Simulation summary

Ga3AsTe3 (space group R3m) was studied in r²SCAN (remark: doubtful: it relaxed to a cell whose proportions differ from the given one's by over 8%), where its electronic density of states near the Fermi level (within about 0.2 eV) equals 0.040 states/eV per atom.
GaInS2 (space group R-3m) was studied in PET-MAD-S 1.6 (machine-learned potential), where its formation energy from the elements equals -0.56 eV per atom.
TiCu2Al (space group Fm-3m) was studied in RPA@r2SCAN, where its formation energy from the elements equals -0.30 eV per atom.
Within GGA-PBEsol, Li2BaGeS3Se (space group Cm) is found to have a direction-averaged hole mass m_h (harmonic mean) of 0.839 m_e.